[r2SCAN+U] AlFeNa2O4 (space group P41): volumetric mass density = 3.04 g/cm³, formation energy with respect to competing phases = 23 meV/atom
[r2SCAN+rVV10] Hg7CdGa16O32 (space group P-43m): volumetric mass density = 8.05 g/cm³, formation energy with respect to competing phases = 36 meV/atom, crystal binding energy relative to isolated atoms = 4.27 eV per atom
[r2SCAN] Rb4Ge9 (space group I4mm): volumetric mass density = 3.78 g/cm³, formation energy with respect to competing phases = 38 meV/atom, crystal binding energy relative to isolated atoms = 3.06 eV per atom
[r2SCAN] Mo8Zr18B3 (space group C2/m): volumetric mass density = 7.23 g/cm³, formation energy with respect to competing phases = 70 meV/atom, crystal binding energy relative to isolated atoms = 5.87 eV per atom, DOS(EF) = 0.74 per eV per atom
[r2SCAN] SnTi6C3 (space group P63/mmc): volumetric mass density = 5.29 g/cm³, crystal binding energy relative to isolated atoms = 6.15 eV per atom, DOS(EF) = 0.564 per eV per atom
[PBEsol] Be2CaN2 (space group I4/mcm): volumetric mass density = 2.77 g/cm³, formation energy with respect to competing phases = -75 meV/atom
[r2SCAN] Ga2Mo4N (space group P4/mmm): volumetric mass density = 9.19 g/cm³, formation energy with respect to competing phases = 303 meV/atom, crystal binding energy relative to isolated atoms = 4.72 eV per atom, DOS(EF) = 0.76 per eV per atom
[r2SCAN] Ta2HfB2 (space group P4/mbm): volumetric mass density = 14.28 g/cm³, formation energy with respect to competing phases = 130 meV/atom, crystal binding energy relative to isolated atoms = 7.51 eV per atom, DOS(EF) = 0.47 per eV per atom
[r2SCAN+rVV10] InCd3NS3 (space group Cm): volumetric mass density = 5.21 g/cm³, crystal binding energy relative to isolated atoms = 3.10 eV per atom
[r2SCAN] Ta6LiC6F2 (space group P-4m2): volumetric mass density = 11.74 g/cm³, formation energy with respect to competing phases = 47 meV/atom, crystal binding energy relative to isolated atoms = 7.65 eV per atom, DOS(EF) = 0.20 per eV per atom
[r2SCAN+rVV10] Cd5Tl2Te3F6 (space group I-4m2): volumetric mass density = 6.53 g/cm³, formation energy with respect to competing phases = 41 meV/atom, crystal binding energy relative to isolated atoms = 3.06 eV per atom
[r2SCAN] Ni2YSi2 (space group Pbcm): volumetric mass density = 6.09 g/cm³, formation energy with respect to competing phases = 215 meV/atom, crystal binding energy relative to isolated atoms = 5.21 eV per atom, DOS(EF) = 0.52 per eV per atom